{"formula": "antiperovskite Fe4N", "xc": "r2SCAN, from the Fermi surface", "average plasma frequency ωp [eV]": 3.20}
{"formula": "Y2RuSi3", "sg": "P6/mmm", "xc": "r2SCAN+rVV10, from the Fermi surface", "average plasma frequency ωp [eV]": 2.98}
{"formula": "NbB12", "sg": "Fm-3m", "xc": "r2SCAN, from the Fermi surface", "average plasma frequency ωp [eV]": 6.22}
{"formula": "Ag5Pb2O6", "sg": "P-31m", "xc": "r2SCAN, from the Fermi surface", "average plasma frequency ωp [eV]": 2.44}
{"formula": "LaRuSi", "sg": "P4/nmm", "xc": "r2SCAN, from the Fermi surface", "average plasma frequency ωp [eV]": 3.56}
{"formula": "NaSr2Ni3N3", "sg": "Pmmm", "xc": "r2SCAN+rVV10, from the Fermi surface", "average plasma frequency ωp [eV]": 4.79}
{"formula": "K2Lu3Zn6Ge4", "sg": "P3m1", "xc": "r2SCAN, from the Fermi surface", "average plasma frequency ωp [eV]": 2.09}
{"formula": "Hf5H3", "sg": "R-3m", "xc": "r2SCAN, from the Fermi surface", "average plasma frequency ωp [eV]": 3.34}